First-principles data

Compound	Symmetry	Case	Functional	Remark	Work function φ [eV]
Zr6CoGa2	P-62m	(0001) surface, Zr3Ga2-terminated, with Zr3Co beneath	r2SCAN meta-GGA	-	3.32
HfNiGa	P-62m	(11-20) surface, terminated by 2 Ga, with 3 Ni beneath	r2SCAN meta-GGA	-	4.56
TiAu2Zn	Fm-3m	(100) surface, terminated by 2 Au, with TiZn beneath	r2SCAN meta-GGA	-	4.91
WCoP	Pnma	(210) surface, ending in P over W	r2SCAN meta-GGA	-	4.62
CaPd2F11	I4/mcm	(100) surface, terminated by a half layer of CaF, with 2 F beneath	r2SCAN meta-GGA	The work function lies outside the usual range, so it may be wrong	9.35
LiGaGe	P6_3mc	(0001) surface, Li-terminated, with Ge beneath	r2SCAN meta-GGA	-	3.14
D019 MoIr3	-	(0001) surface, MoIr3-terminated, with MoIr3 beneath	r2SCAN meta-GGA	-	5.37
Sc3RuGa2	P4/mmm	(001) surface, ending in Ga over Sc	r2SCAN meta-GGA	-	4.16
Zr2Ga3	Fdd2	(010) surface, Ga-terminated, with Zr beneath	r2SCAN meta-GGA	-	4.32
Hf2Ag	I4/mmm	(101) surface, Ag-terminated, with Hf beneath	r2SCAN meta-GGA	-	3.99
RuGa3	P4_2/mnm	(111) surface, terminated by a half layer of Ga, with Ga beneath	r2SCAN meta-GGA	-	4.36
YbRhSn	P-62m	(0001) surface, Yb3Rh-terminated, with Rh2Sn3 beneath	r2SCAN meta-GGA	-	3.00
CsNi2F6	Fd-3m	(100) surface, CsF4-terminated, with F beneath	r2SCAN meta-GGA	-	6.78
La2AuGaAl6	P4mm	(001) surface, terminated by a half layer of La, with Al beneath	r2SCAN meta-GGA	-	3.05
CrN2 (chromium dinitride)	P6_3/mmc	(10-10) surface, Cr-terminated, with 4 N beneath	r2SCAN meta-GGA	-	4.14
Eu3NbO6	P2_1/c	(001) surface, O-terminated, with O and EuNb beneath	r2SCAN meta-GGA	-	3.00